Simulation summary

Calculations on ThCr2Ge2C (space group P4/mmm) with r2SCAN+rVV10 yield a maximum local moment m_max of 1.72 μ_B, a μ_0M_s of 0.00 T, an absolute spin polarisation at the Fermi level of 0.00 % and a magnetic energy difference ΔE = E_other − E_FM (lowest-energy other order) of -8 meV per magnetic atom.
Calculations on the (110) face of popovite (Cu5O2(AsO4)2) with r2SCAN+U+rVV10 yield a surface energy σ of 0.78 J/m^2.
Calculations on ordered Mg0.5Zn0.5S (space group P-4m2) with r2SCAN+U, scaled to measurement yield a Mn²⁺ luminescence energy from r2SCAN+U of 2.26 eV.
With r2SCAN, we obtain for intermetallic Nd3Ag4Sn4 (space group Immm) (remark: 4f moments left out) a magnetization M of 0.00 μ_B/atom.
Calculations on BiMg2FeO6 (bismuth magnesium iron oxide) (space group R3) with HSE06 yield a calculated minimum direct band gap of 2.69 eV and a bandgap calculated with spin–orbit coupling (SOC) of 2.69 eV.
Calculations on the (111) face of CrMn2AlB4 (chromium manganese aluminum boride) (space group Pmmm) with the study of adsorption in BEEF-vdW (on RPBE's structures) yield a standard deviation of the hydrogen adsorption energy over the BEEF-vdW ensemble of 0.08 eV.
Calculations on intermetallic CeCuAgIn (space group F-43m) with r2SCAN yield a volume of 21.1 Å³ per atom.
With RPBE, we obtain for the (001) intermetallic HfPdAu2 surface (space group Pmmn) a RPBE adsorption energy of O of -0.40 eV, an energy of adsorption of OH (GGA-RPBE) of -0.91 eV and a difference in adsorption energy (O minus OH) calculated with the RPBE functional of 0.51 eV.